At the r2SCAN+rVV10//rev-vdW-DF2 level, the reaction Ta((CH3)3CN)(N(CH3)2)3(NH2)* + H* → Ta((CH3)3CN)(N(CH3)2)2(NH2)* + HN(CH3)2* on N-terminated ε-TaN(10-11) (remark: the same calculation in rev-vdW-DF2 missed its lab check; only an estimate, as no saddle converged; further bonds break past the saddle) shows an activation energy Ea (reference: reactants adsorbed separately) of 2.06 eV. At the r2SCAN+rVV10//rev-vdW-DF2 level, the reaction Al(CH3)2Cl* + ZrF4* → Al(CH3)2ClF* + ZrF3* on Al-terminated D023-ZrAl3(110) (remark: the same calculation in rev-vdW-DF2 missed its lab check; only an estimate, as no saddle converged; further bonds break past the saddle) shows an activation energy Ea (reference: reactants adsorbed separately) of 1.47 eV. According to optB88-vdW//rev-vdW-DF2, the reaction Ru(cymene)(tmm)* + O* → Ru(cyclo[C(C(CH3)2)CHCHC(CH3)CHCH])(tmm)* + OH* on Ru(0001) precovered with 5.0 O per nm² (1.59 nm² cell, cymene: p-cymene, tmm: trimethylenemethane) (remark: the same calculation in rev-vdW-DF2 missed its lab check on clean surfaces' barriers) has an activation energy Ea (reference: reactants adsorbed separately) of 1.37 eV. At the RPBE//rev-vdW-DF2 level, the reaction MoCp2Cl2* + Zn* → MoCp2Cl* + ZnCl* on Mo(110) (remark: the barrier may be far too high, as the path may not begin at the reactant's lowest pose; DFT didn't follow the whole path) shows an activation energy Ea (reference: reactants adsorbed separately) of 1.25 eV. According to rev-vdW-DF2, the surface step Si2H6* + Br* → SiH3SiH2* + HBr* on the Si-terminated (112) surface of tetragonal WSi2 with 6.4 pre-adsorbed Br per nm² (1.24 nm² cell) (remark: this method missed its lab check on clean surfaces' barriers; the surface itself rearranges; the layer rearranges into a higher form than its reference, and a lower one may exist; the layer has a lower arrangement that the search missed) has an activation energy Ea (reference: reactants adsorbed separately) of 2.06 eV. At the rev-vdW-DF2 level, the reaction acac* + CH3OH* → Hacac* + CH3O* on Ir(100) (Hacac: acetylacetone (enol), acac: acetylacetonate) (remark: this method missed its lab check; close to its periodic image, so may depend on the cell's size) shows an activation energy Ea (reference: reactants adsorbed separately) of 0.47 eV. At the rev-vdW-DF2 level, the reaction Pt(MeCp)* + O* → Pt* + cyclo[C(CH3)(O)CHCHCHCH]* on Pt(111) (remark: this method missed its lab check; the saddle is only one stage's, and another may be higher; the barrier may be too low, as DFT didn't follow the whole path; DFT didn't follow the whole path) shows an activation energy Ea (reference: reactants adsorbed separately) of 1.37 eV. According to rev-vdW-DF2, the reaction CuH* + H* → Cu* + H2* on Al/Cu-terminated η2-CuAl(001) (axes b < c < a) (remark: this method missed its lab check; the saddle is only one stage's, and another may be higher; a lower minimum lies just before the saddle; DFT didn't follow the whole path; the top lies below the separated reactants or products) has an activation energy Ea (reference: reactants adsorbed separately) of 0.88 eV. At the r2SCAN+rVV10//rev-vdW-DF2 level, the reaction cyclo[CCHCH(O)CHCH]* + O* → cyclo[CCCHCH(O)CH]* + OH* on Rh(100) (remark: the same calculation in rev-vdW-DF2 missed its lab check) shows an activation energy Ea (reference: reactants adsorbed separately) of 1.27 eV. At the r2SCAN+rVV10//rev-vdW-DF2 level, the reaction Co(tmeda)Cl* + Al(C2H5)3Cl* → Co(tmeda)(C2H5)Cl* + Al(C2H5)2Cl* on Al/Co-terminated CoAl(110) (tmeda: tetramethylethylenediamine) (remark: the same calculation in rev-vdW-DF2 missed its lab check; the energy of spin polarization is rev-vdW-DF2's; the program warned about an electronic state; may be too high, as its change with spin is borrowed; only an estimate, as no saddle converged; the slab's lower magnetic state isn't used) shows an activation energy Ea (reference: reactants adsorbed separately) of 2.39 eV. According to RPBE//rev-vdW-DF2, the Co(CO)4* + O* → Co(CO)3* + CO2* step on the (0001) surface of Co (remark: a ligand is bound by another atom than usual; a lower path, on which other bonds change too, may exist; only an estimate, as no saddle converged) has an activation energy Ea (reference: reactants adsorbed separately) of 1.94 eV. According to r2SCAN+rVV10//rev-vdW-DF2, the step HBr* + O* → OH* + Br* on the (110) surface of tetragonal MoSi2, Mo/Si-terminated (remark: the same calculation in rev-vdW-DF2 missed its lab check) has an activation energy Ea (reference: reactants adsorbed separately) of 0.27 eV. At the optB88-vdW//rev-vdW-DF2 level, the reaction NiCp2* + O* → Ni(Cp)* + cyclo[CH(O)CHCHCHCH]* on Ni(111) (remark: the same calculation in rev-vdW-DF2 missed its lab check; the program warned about an electronic state; the path may rise further; a lower path, on which other bonds change too, may exist; only an estimate, as no saddle converged) shows an activation energy Ea (reference: reactants adsorbed separately) of 0.28 eV. At the r2SCAN+rVV10//rev-vdW-DF2 level, the reaction H2* + Cl* → HCl* + H* on Al/Sc-terminated Al3Sc(111) precovered with 8.6 Cl per nm² (1.16 nm² cell) (remark: the same calculation in rev-vdW-DF2 missed its lab check on clean surfaces' barriers) shows an activation energy Ea (reference: reactants adsorbed separately) of 1.36 eV and a reverse activation barrier from the separately adsorbed products of 0.49 eV. At the r2SCAN+rVV10//rev-vdW-DF2 level, the reaction NH3* + O* → NH2* + OH* on Si-terminated ZrSi2(021) (axes c < a < b) (remark: the same calculation in rev-vdW-DF2 missed its lab check) shows an activation energy Ea (reference: reactants adsorbed separately) of 0.47 eV. According to rev-vdW-DF2, the reaction NH3* + Br* → NH2* + HBr* on Si-terminated Mo5Si3(110) (remark: this method missed its lab check) has an activation energy Ea (reference: reactants adsorbed separately) of 1.64 eV. According to rev-vdW-DF2, the reaction between adsorbed Al(N(CH3)2)2 and adsorbed NiCl2 yielding Al(N(CH3)2)2Cl and NiCl adsorbates on aluminum-terminated Ni2Al3(10-11) (remark: this method missed its lab check) has an activation energy Ea (reference: reactants adsorbed separately) of 0.57 eV. At the optB88-vdW//rev-vdW-DF2 level, the surface step MoO2Cl2* + H* → MoO2Cl* + HCl* on the Si-terminated Mo3Si(110) surface carrying 14.8 preadsorbed H per nm² (1.35 nm² cell) (remark: the same calculation in rev-vdW-DF2 missed its lab check on clean surfaces' barriers; the layer rearranges into a higher form than its reference, and a lower one may exist; an adsorbed state may be short-lived) shows an activation energy Ea (reference: reactants adsorbed separately) of 1.10 eV. According to r2SCAN+rVV10//rev-vdW-DF2, the reaction Hf(NH)F* + H* → Hf(NH)* + HF* on the Hf/N-terminated HfN(100) surface (remark: the same calculation in rev-vdW-DF2 missed its lab check; freeing the products takes more than this barrier; the path's real top is probably higher; a lower minimum lies just before the saddle; only an estimate, as no saddle converged; a reactant or product has no intact minimum) has an activation energy Ea (reference: reactants adsorbed separately) of 3.25 eV. At the r2SCAN+rVV10//rev-vdW-DF2 level, the reaction of adsorbed AlCl2 with adsorbed CuI to form adsorbed AlCl2I and an adsorbed copper atom on Al/Cu-terminated θ-CuAl2(101) (remark: the same calculation in rev-vdW-DF2 missed its lab check; the saddle is only one stage's, and another may be higher; DFT didn't follow the whole path) shows an activation energy Ea (reference: reactants adsorbed separately) of 0.35 eV.